Computed values

Calculations on the (210) surface of Rh2Ge (Pnma) (slab: large) with the study of adsorption in BEEF-vdW (on RPBE's structures) yield a BEEF-vdW ensemble spread of the O* binding energy of 0.24 eV, a BEEF-vdW uncertainty in the adsorption energy of OH of 0.27 eV and a Bayesian error estimate (BEEF-vdW) for the difference in oxygen and OH adsorption energies of 0.14 eV.
With r2SCAN meta-GGA, we obtain for Sc4Bi3Se (Cmmm) a G of 41 GPa and a Young's modulus of 101 GPa.
Calculations on N on S's site in Zn8Se7S (F-43m) with the study of a defect (r2SCAN, against HSE06's band edges) yield a ΔH_f of the defect at E_F = E_VBM + E_g/2 in its most favorable growth limit of 1.63 eV and a defect formation energy E_f (most stable site, E_F at mid-gap, growth conditions favoring the defect) of 1.63 eV.
Calculations on AgZnInSe3 (Cm) with r2SCAN meta-GGA yield a ΔH_f of -0.6 eV per atom.
With rev-vdW-DF2, we obtain for Sb4S3 (R-3m) a ΔH_f of -0.2 eV per atom.
With r2SCAN meta-GGA, we obtain for the (100) face of Ti3O4 (I4/mmm) a work function of 2.4 eV.
With r2SCAN+rVV10, we obtain for the (012) surface of Sn4(CO3)Cl6·H2O (P21/m) an electron affinity (semilocal DFT) of 3.13 eV and an ionisation potential from a semi-local functional of 6.34 eV.
With r2SCAN meta-GGA, we obtain for the (0001) face of ZrTi2C2 (R-3m) a work function of 4.5 eV.